## monolayer MoSe2 on monolayer WSe2 in the antiparallel AbA CbC configuration, sites lettered from the bottom, anions in capitals, strained to a common lattice
DFT-LDA results
remark: not checked against measurements
VB edge position relative to E_vac on the upper side: -5.380 eV
conduction band edge with respect to the vacuum level above the slab: -4.077 eV

## HfO2 (space group P42/nmc), interstitial Cr
DD-RSH-CAM results
remark: this charge state isn't settled
Cr–O nearest-neighbour bond length for charge +6: 1.71 angstrom
Cr–O nearest-neighbour bond length for charge +5: 1.77 angstrom
Cr–O nearest-neighbour bond length for charge +4: 1.89 angstrom
Cr–O nearest-neighbour bond length for charge +3: 1.92 angstrom
Cr–O nearest-neighbour bond length for charge +2: 1.99 angstrom
Cr–O nearest-neighbour bond length for charge +1: 2.04 angstrom

## reactant complex (RC) of the oxidative addition PtCl2(CO)(g) + HI(g) → PtHCl2I(CO)(g), singlet
ωB97X-D3(BJ) results
interatomic distance R(I-H) for the bond cleaved during the reaction: 1.62 angstrom
I–H Mayer BO (bond cleaved in the reaction): 0.95
distance between the Pt and I atoms that become bonded in the reaction: 2.60 angstrom
Mayer bond order (MBO) of the Pt–I bond created during the reaction: 0.53
distance between the Pt and H atoms that become bonded in the reaction: 3.25 angstrom
Mayer bond order (MBO) of the Pt–H bond created during the reaction: 0.00

## reaction Ru(cod)(CO)3(g) + 8 (CH3)2NNH2(g) → Ru(s) + 8 CH3NCH2(g) + 8 HCN(g) + 3 CO(g) + 14 H2(g), cod: 1,5-cyclooctadiene
r2SCAN+rVV10//rev-vdW-DF2 results
remark: this method missed its lab check, putting depositions too far uphill
ΔE_elec of reaction: 20.16 eV
ΔrG at 200 °C, pi = 1 bar for every gas: -0.87 eV
ΔrG at 300 °C, pi = 1 bar for every gas: -4.37 eV
ΔrG at 400 °C, pi = 1 bar for every gas: -7.90 eV

## the gas-phase dissociative electron attachment e⁻ + BH2(OSiMe3) → BH(OSiMe3)⁻ (rearranged) + H
B2GP-PLYP-D3(BJ)//ωB97X-D3(BJ) results
remark: not checked against measurements
0 K thermochemical threshold energy: 3.04 eV

## Σ3 (110) twist grain boundary in bcc Ta
PBEsol + Landauer transport results
remark: the same calculation in r2SCAN missed its lab check
RA product: 0.497 fΩ m²
average electron reflection coefficient: 46.6 %
Landauer conductance per unit area: 0.9383 ×10¹⁵ S/m²

## restructured a-SiO2 with OH groups after adsorption of 2.8 HCl molecules per nm², 1.45 nm² cell
r2SCAN+rVV10 results
remark: a rebuilt layer, which a real surface needn't reach; one patch of a glass that a learned potential made
Q_Bader (mean) of added Cl bound to 1 Si: -0.79 e
mean Cl-Si bond length for added Cl bonded to 1 Si: 2.032 angstrom

## the gas-phase reaction TeMe(NCO) → TeMe + NCO
PBE0-D3(BJ) results
interatomic distance from tellurium to the nitrogen atom of the leaving ligand in the reactant: 2.013 angstrom
total Wiberg-Mayer bond order to the dissociating ligand: 0.78
relaxed force constant of the breaking bond: 251 N/m
Bader charge of the leaving ligand in the reactant: -0.60 e
electronic dissociation energy with fragments kept at their geometries in the reactant: 286 kJ mol⁻¹

## the Σ51 (551)[1-10] symmetric tilt grain boundary in CsCl-type NiAl
DFT (PBEsol) results
remark: not checked against measurements; may depend on the cell's size
grain boundary energy: 1.222 J/m2

## AlN(10-10) slab with a single H adsorbed on every top-layer N and a single NH2 on every top-layer Al, band of the scissor of NH2 bonded to Al (one mode per cell) at the reacting site after the step N-H* + Hf(NEtMe)4 → N-Hf(NEtMe)3* + HNEtMe, 0.9 nm² cell
r2SCAN+rVV10 results
remark: not checked against measurements; noisy force constants; the product may have lower forms
IR intensity per cell with the field normal to the surface: 7.0 km/mol

## dimerized Si(100)-(2×1), θ(H) = 1 ML, one H on every dimer atom, reaction Si-H* + AlEt3 → Si-AlEt2* + C2H6 (ligand exchange on a hydrogen-ended surface), 1.18 nm² cell
r2SCAN+rVV10 results
remark: not checked against measurements
adsorption energy before reaction (negative if bound): -0.68 eV
reaction energy after desorption of the gaseous product, relative to the separated reactants: -0.91 eV
energy of reaction from isolated reactants to adsorbed products, before any product desorbs: -1.18 eV
E_des of the gaseous product: 0.27 eV

## a-InGaZnO4 (low density, 5.53 g/cc), O atom (neighbours Ga at 1.87 Å (which has 4 O), Ga at 1.91 Å (3 O), In at 2.12 Å (5 O); 3.0 Å from the defect) at an O vacancy (charge 0; the missing O was bonded to 1 In, 1 Ga and 1 Zn; nearest metals Ga at 1.5 Å, Zn at 1.7 Å, In at 2.1 Å, Ga at 2.8 Å and Ga at 3.3 Å), 1 eV broadening, energy scale calibrated to ZnO's measured peak
LAK with a full core hole on r2SCAN geometries results
remark: such values missed their lab check; a learned potential made the glass
photon energy at which the O K-edge absorption cross section first reaches 0.25 Mb: 532.26 eV
O K-edge absorption centroid position in the 528–548 eV window: 538.25 eV
position of the 1st of 3 absorption peaks at the O K edge: 534.6 eV
O K-edge absorption peak energy (2nd of 3 peaks): 541.6 eV
photon energy at the 3rd of 3 O K-edge absorption maxima: 545.7 eV